Q: What does HSEsol give for BaAu3Cu2 (P6/mmm) (remark: doubtful: it relaxed to a cell whose proportions differ from the given one's by over 8%)?
A: The incompressibility is 98 GPa.

Task: estimate the MACE-MPA-0 (machine-learned potential) result for CaCuPH (P63mc, #186).
Answer: single-crystal elastic constant C44 33.12 GPa, ν_VRH 0.294, polycrystalline P-wave velocity 5.561 km s⁻¹, transverse sound velocity vt of the polycrystalline aggregate 3.005 km s⁻¹ and θD^el 398.4 K

Task: estimate the r2SCAN meta-GGA result for MgCd2Y3Au2Ag (Amm2, #38) (Amm2 ordering, 33% unlike pairs).
Answer: ρ_calc 8.278 g cm⁻³, average distance from each atom to its closest neighbor 2.888 Å, unit-cell parameter a 7.961 Å, b-axis length 13.31 Å and c-axis lattice parameter 7.708 Å

Task: estimate the DFT (PBEsol) result for intermetallic IrPt2Cu3 (Pmmm, #47) (lattice fixed to that of CoPt2Cu3).
Answer: θD^el 324.2 K

Q: What does DSH give for CaHF (calcium hydride fluoride) (P-43m, #215)?
A: The optical transition energy (median) is 12.37 eV.

Q: What does rVV10 give for NbWS2Se2 (P-3m1, #164)?
A: The single-crystal elastic constant C33 is 63.06 GPa, the single-crystal elastic constant C44 is 9.96 GPa and the ν_VRH is 0.272.

Q: What does MACE-MPA-0 (machine-learned potential) give for Sb2S3 (antimony trisulfide) (R-3c, #167) (remark: doubtful: it relaxed to a cell whose proportions differ from the given one's by over 8%)?
A: The ΔEf is -0.18 eV per atom.
In the lab, Sb2S3 (Pnma) shows a formation enthalpy of -36 kcal/mol (298 K).

Q: What does vdW-DF give for rubidium cobalt bismuth chloride (RbCoBiCl6) (P312, #149) (non-spin-polarized) (remark: doubtful: it relaxed to a cell whose proportions differ from the given one's by over 8%)?
A: The total energy with respect to the ferromagnetically initialised solution is 851.2 meV per Co atom.

Task: estimate the r2SCAN meta-GGA result for magnesium lead tin telluride (MgPb3Sn2Te6) (P3m1, #156).
Answer: average volume per atom 32.6 Å³ per atom

Q: What does r2SCAN meta-GGA give for intermetallic CrCo2 (Cmcm, #63) (biaxially strained by +1% in the (001) plane)?
A: The DOS near EF (about ±0.2 eV) is 1.073 states/eV per atom, the strain-induced change in total energy is 3.749 meV/atom and the mean in-plane normal stress in the tension-positive convention is 5.651 GPa.

Q: What does DFT-LDA give for Ti3STe5 (P3m1) (+3% biaxial strain in the (0001) plane)?
A: The DOS near EF (about ±0.2 eV) is 0.532 states/eV per atom.

Q: What does BEEF-vdW give for NpRh2Ge2 (I4/mmm) (+3% uniaxial strain along [001]) (remark: doubtful: the cell isn't fully relaxed)?
A: The average volume per atom is 18.5 Å³ per atom.